Calculations on a Sc dopant on a Zn site in wurtzite ZnO (space group P63mc, #186) (in its lowest form at each charge) with r2SCAN meta-GGA (remark: not checked against measurements) yield a charge-state +1 relaxation volume, Fermi level pinned to the valence band edge of 6.4 Å³, a relaxation volume for q = +1, EF at the CBM of 8.1 Å³, a slope of defect formation energy vs. (001) biaxial tensile strain, charge state +1, Fermi level at VBM of -92 meV/% and a strain coefficient of the formation energy for uniaxial stress along [100], tension positive, charge state q = +1, EF = VBM of -24 meV/%.

With HSE06 ΔSCF on r²SCAN+rVV10 geometries, we obtain for a Cl atom (bonded to Sn, and to Hf of the surface) of intact adsorbed SnCl4 on amorphous HfO2 with 6.7 OH per nm² (coverage 0.84 per nm²) (remark: not checked against measurements; one small patch, and a learned potential made the glass) a Cl 2p3/2 XPS chemical shift referenced to the Cl atom bonded to Sn in the free SnCl4 molecule of -3.05 eV.